First-principles data

- Si (Fd-3m) doped with 1.56 at.% substitutional Sb (7.7×10²⁰ cm⁻³), periodic dopants in charge state q = 0, undoped lattice parameters from r2SCAN, w/o SOC: DFT (r2SCAN) (remark: the same calculation in HSE06 missed its lab check) calculated ΔE_g (undoped host, same electron density, jellium background) -0.008 eV, optical effective mass of the undoped host with the same number of electrons added in a jellium background 0.361 m_0, bare plasma frequency ω_p of the dopant-free host with equally many electrons in jellium 1.72 eV
- Ge (Fd-3m) doped with 1.56 at.% substitutional In (6.8×10²⁰ cm⁻³), neutral dopants in a periodic supercell, undoped r2SCAN lattice parameters, without SOC, CBM taken at L: LAK on r2SCAN geometries (remark: the same calculation in HSE06 missed its lab check) calculated band gap change of the undoped host at the same hole concentration in a jellium background 0.003 eV, increase in the absorption threshold energy on adding the same number of holes to the undoped host in jellium 0.592 eV, optical mass m_opt with the acceptors replaced by host atoms and jellium at the same hole count 0.297 m_0, unscreened plasma frequency ħω_p (undoped host, same hole density, compensating jellium) 1.78 eV
- bulk InP (F-43m) in which 3.12% of the phosphorus sites are occupied by germanium (impurity density 6.1×10²⁰ cm⁻³), without spin-orbit coupling, r2SCAN+rVV10 cell size and shape kept as before doping, periodically spaced neutral dopants: HSE06 on r2SCAN geometries (remark: this method missed its lab check) calculated band gap change of the undoped host at the same hole concentration in a jellium background -0.007 eV, increase in the absorption threshold energy on adding the same number of holes to the undoped host in jellium 0.332 eV, optical mass m_opt with the acceptors replaced by host atoms and jellium at the same hole count 0.495 m_0, unscreened plasma frequency ħω_p (undoped host, same hole density, compensating jellium) 1.31 eV
- InAs (F-43m) with Si on 3.12% of the As sites (5.6×10²⁰ cm⁻³), periodic array of neutral dopants, at the undoped r2SCAN+rVV10 lattice, no spin-orbit coupling: LAK on r2SCAN geometries (remark: the same calculation in HSE06 missed its lab check) calculated band gap change of the undoped host at the same hole concentration in a jellium background 0.005 eV, increase in the absorption threshold energy on adding the same number of holes to the undoped host in jellium 0.357 eV, optical mass m_opt with the acceptors replaced by host atoms and jellium at the same hole count 0.492 m_0, unscreened plasma frequency ħω_p (undoped host, same hole density, compensating jellium) 1.25 eV
- InGaZnO4 (R3m) with Si on 11.1% of the Ga sites (1.4×10²¹ cm⁻³), crystal with Ga and Zn in separate layers, periodic array of neutral dopants, at the undoped r2SCAN lattice, no spin-orbit coupling: TASK on r2SCAN geometries (remark: the same calculation in HSE06 missed its lab check) calculated ΔE_g (undoped host, same electron density, jellium background) -0.034 eV, optical band gap widening (undoped host, same electron concentration, jellium background) 1.243 eV, optical effective mass of the undoped host with the same number of electrons added in a jellium background 0.473 m_0, bare plasma frequency ω_p of the dopant-free host with equally many electrons in jellium 1.99 eV
- 3C-SiC (F-43m) at a substitutional Te doping level of 4.5×10²⁰/cm³ (0.926% of C sites), periodic dopants in charge state q = 0, undoped lattice parameters from r2SCAN, w/o SOC: TASK on r2SCAN geometries (remark: the same calculation in HSE06 missed its lab check) calculated ΔE_g (undoped host, same electron density, jellium background) -0.027 eV, optical effective mass of the undoped host with the same number of electrons added in a jellium background 0.326 m_0, bare plasma frequency ω_p of the dopant-free host with equally many electrons in jellium 1.95 eV
- Si (Fd-3m) doped with 1.85 at.% substitutional Sb (9.2×10²⁰ cm⁻³), periodic dopants in charge state q = 0, undoped lattice parameters from r2SCAN, w/o SOC: LAK on r2SCAN geometries (remark: the same calculation in HSE06 missed its lab check) calculated ΔE_g (undoped host, same electron density, jellium background) -0.005 eV, optical effective mass of the undoped host with the same number of electrons added in a jellium background 0.379 m_0, bare plasma frequency ω_p of the dopant-free host with equally many electrons in jellium 1.83 eV
- SnO₂ (P42/mnm) with a substitutional antimony concentration of 1.1×10²¹ cm⁻³ (4.17% of the tin positions), periodic dopants in charge state q = 0, undoped lattice parameters from r2SCAN, w/o SOC: HSE06 on r2SCAN geometries (remark: this method missed its lab check) calculated ΔE_g (undoped host, same electron density, jellium background) -0.113 eV, optical band gap widening (undoped host, same electron concentration, jellium background) 1.437 eV, optical effective mass of the undoped host with the same number of electrons added in a jellium background 0.377 m_0, bare plasma frequency ω_p of the dopant-free host with equally many electrons in jellium 2.05 eV
- bulk InP (F-43m) in which 3.12% of the phosphorus sites are occupied by carbon (impurity density 6.1×10²⁰ cm⁻³), without spin-orbit coupling, r2SCAN+rVV10 cell size and shape kept as before doping, periodically spaced neutral dopants: DFT (r2SCAN) (remark: the same calculation in HSE06 missed its lab check) calculated band gap change of the undoped host at the same hole concentration in a jellium background 0.012 eV, increase in the absorption threshold energy on adding the same number of holes to the undoped host in jellium 0.336 eV, optical mass m_opt with the acceptors replaced by host atoms and jellium at the same hole count 0.515 m_0, unscreened plasma frequency ħω_p (undoped host, same hole density, compensating jellium) 1.28 eV
- Si₃Ge in the P-4m2 structure with 12.5% Al occupancy of the Ge sublattice (1.5×10²¹ cm⁻³), long-range-ordered alloy, regularly spaced neutral dopants, constrained to the pristine r2SCAN cell, no SO coupling: DFT (r2SCAN) (remark: the same calculation in HSE06 missed its lab check) calculated band gap change of the undoped host at the same hole concentration in a jellium background 0.032 eV, optical mass m_opt with the acceptors replaced by host atoms and jellium at the same hole count 0.376 m_0, unscreened plasma frequency ħω_p (undoped host, same hole density, compensating jellium) 2.35 eV
- Ge (Fd-3m) with Al on 1.56% of the Ge sites (6.8×10²⁰ cm⁻³), periodic array of neutral dopants, at the undoped r2SCAN lattice, no spin-orbit coupling, conduction band edge taken at L: LAK on r2SCAN geometries (remark: the same calculation in HSE06 missed its lab check) calculated band gap change of the undoped host at the same hole concentration in a jellium background 0.003 eV, increase in the absorption threshold energy on adding the same number of holes to the undoped host in jellium 0.592 eV, optical mass m_opt with the acceptors replaced by host atoms and jellium at the same hole count 0.297 m_0, unscreened plasma frequency ħω_p (undoped host, same hole density, compensating jellium) 1.78 eV
- Hf-doped β-Ga₂O₃ (C2/m, 8.33% of Ga sites substituted, 3.2×10²¹ cm⁻³), periodic supercell, dopant charge state q = 0, site next to 6 O, undoped r2SCAN cell parameters, SOC not included: DFT (r2SCAN) (remark: the same calculation in HSE06 missed its lab check) calculated ΔE_g (undoped host, same electron density, jellium background) -0.043 eV, optical band gap widening (undoped host, same electron concentration, jellium background) 1.880 eV, optical effective mass of the undoped host with the same number of electrons added in a jellium background 0.591 m_0, bare plasma frequency ω_p of the dopant-free host with equally many electrons in jellium 2.72 eV
- SiGe (F-43m) with Al on 1.56% of the Si sites (3.7×10²⁰ cm⁻³), ordered alloy, periodic array of neutral dopants, at the undoped r2SCAN lattice, no spin-orbit coupling: TASK on r2SCAN geometries (remark: the same calculation in HSE06 missed its lab check) calculated band gap change of the undoped host at the same hole concentration in a jellium background 0.009 eV, optical mass m_opt with the acceptors replaced by host atoms and jellium at the same hole count 0.273 m_0, unscreened plasma frequency ħω_p (undoped host, same hole density, compensating jellium) 1.36 eV
- R3m InGaZnO₄ with 11.1% of the Ga atoms replaced by Hf (1.4×10²¹ cm⁻³), crystalline, separate Ga and Zn layers, periodic dopants (q = 0), undoped r2SCAN cell, w/o SOC: HSE06 on r2SCAN geometries (remark: this method missed its lab check) calculated ΔE_g (undoped host, same electron density, jellium background) -0.130 eV, optical band gap widening (undoped host, same electron concentration, jellium background) 1.257 eV, optical effective mass of the undoped host with the same number of electrons added in a jellium background 0.443 m_0, bare plasma frequency ω_p of the dopant-free host with equally many electrons in jellium 2.06 eV
- Si3Ge (P-4m2) with Te on 6.25% of the Ge sites (7.5×10²⁰ cm⁻³), ordered alloy, periodic array of neutral dopants, at the undoped r2SCAN lattice, no spin-orbit coupling: LAK on r2SCAN geometries (remark: the same calculation in HSE06 missed its lab check) calculated ΔE_g (undoped host, same electron density, jellium background) 0.002 eV
- Si (Fd-3m) doped with 0.463 at.% substitutional Ga (2.3×10²⁰ cm⁻³), periodic dopants in charge state q = 0, undoped lattice parameters from r2SCAN, w/o SOC: TASK on r2SCAN geometries (remark: the same calculation in HSE06 missed its lab check) calculated band gap change of the undoped host at the same hole concentration in a jellium background 0.005 eV, optical mass m_opt with the acceptors replaced by host atoms and jellium at the same hole count 0.305 m_0, unscreened plasma frequency ħω_p (undoped host, same hole density, compensating jellium) 1.02 eV
- Al-doped Si (Fd-3m, 3.12 at.% substitutional Al, 1.5×10²¹ cm⁻³), periodic dopants in charge state q = 0, undoped lattice parameters from r2SCAN, w/o SOC: TASK on r2SCAN geometries (remark: the same calculation in HSE06 missed its lab check) calculated band gap change of the undoped host at the same hole concentration in a jellium background 0.034 eV, optical mass m_opt with the acceptors replaced by host atoms and jellium at the same hole count 0.363 m_0, unscreened plasma frequency ħω_p (undoped host, same hole density, compensating jellium) 2.42 eV
- hafnium-doped In₂O₃ (Ia-3) with [Hf_In] = 1.9×10²¹ cm⁻³ (6.25% of that sublattice), neutral dopants periodically arranged on sites of symmetry 2 with 6-fold oxygen coordination, undoped lattice constants from r2SCAN, SOC omitted: TASK on r2SCAN geometries (remark: the same calculation in HSE06 missed its lab check; another form is close in energy, and other methods may prefer it) calculated ΔE_g (undoped host, same electron density, jellium background) -0.098 eV, optical band gap widening (undoped host, same electron concentration, jellium background) 1.543 eV, optical effective mass of the undoped host with the same number of electrons added in a jellium background 0.458 m_0, bare plasma frequency ω_p of the dopant-free host with equally many electrons in jellium 2.40 eV
- ZnO (P63mc) with Ga on 1.39% of the Zn sites (5.9×10²⁰ cm⁻³), periodic array of neutral dopants, at the undoped r2SCAN lattice, no spin-orbit coupling: LAK on r2SCAN geometries (remark: the same calculation in HSE06 missed its lab check) calculated ΔE_g (undoped host, same electron density, jellium background) -0.004 eV, optical band gap widening (undoped host, same electron concentration, jellium background) 0.920 eV, optical effective mass of the undoped host with the same number of electrons added in a jellium background 0.398 m_0, bare plasma frequency ω_p of the dopant-free host with equally many electrons in jellium 1.43 eV
- 4H-SiC (P63mc) doped with antimony to 1.3×10²¹ cm⁻³ (2.78% of the carbon sites), uncharged dopants in a regular array, each on a hexagonal site next to 4 silicon atoms, r2SCAN lattice as before doping, 3m symmetry at the dopant, SOC ignored: DFT (r2SCAN) (remark: the same calculation in HSE06 missed its lab check; another form is close in energy, and other methods may prefer it) calculated ΔE_g (undoped host, same electron density, jellium background) -0.012 eV, optical effective mass of the undoped host with the same number of electrons added in a jellium background 0.443 m_0, bare plasma frequency ω_p of the dopant-free host with equally many electrons in jellium 2.05 eV
- bulk GaAs (F-43m) in which 1.56% of the gallium sites are occupied by silicon (impurity density 3.4×10²⁰ cm⁻³), periodic dopants in charge state q = 0, undoped lattice parameters from r2SCAN, w/o SOC: DFT (r2SCAN) (remark: the same calculation in HSE06 missed its lab check) calculated ΔE_g (undoped host, same electron density, jellium background) -0.002 eV
- 2H-stacked MoSe₂ (P63/mmc) in which niobium substitutes for 3.12% of the molybdenum atoms (impurity density 5.0×10²⁰ cm⁻³), layered bulk, neutral dopants in a periodic supercell, undoped r2SCAN+rVV10 lattice parameters, without SOC: LAK on r2SCAN+rVV10 geometries (remark: the same calculation in HSE06 missed its lab check) calculated band gap change of the undoped host at the same hole concentration in a jellium background 0.002 eV
- hexagonal ZnO (P63mc) with Mo substituting for 2.78% of the Zn atoms (1.2×10²¹ cm⁻³), neutral dopants in a periodic supercell, lattice constants fixed at the undoped r2SCAN values, 3m site symmetry, without SOC: HSE06 on r2SCAN geometries (remark: this method missed its lab check) calculated ΔE_g (undoped host, same electron density, jellium background) -0.243 eV, optical band gap widening (undoped host, same electron concentration, jellium background) 1.733 eV, optical effective mass of the undoped host with the same number of electrons added in a jellium background 0.514 m_0, bare plasma frequency ω_p of the dopant-free host with equally many electrons in jellium 2.51 eV
- 3C polytype of SiC (F-43m) with boron substituting for 6.25% of the carbon at a dopant density of 3.0×10²¹ cm⁻³, periodic dopants in charge state q = 0, undoped lattice parameters from r2SCAN, w/o SOC: LAK on r2SCAN geometries (remark: the same calculation in HSE06 missed its lab check) calculated band gap change of the undoped host at the same hole concentration in a jellium background 0.082 eV, optical mass m_opt with the acceptors replaced by host atoms and jellium at the same hole count 0.742 m_0, unscreened plasma frequency ħω_p (undoped host, same hole density, compensating jellium) 2.37 eV